Computed values

Crystal, Space group, Case, Theory, Surface energy σ [J m⁻²]
HgS3Zn2, "Imm2, orthorhombic", (010) face, r²SCAN+rVV10, 0.6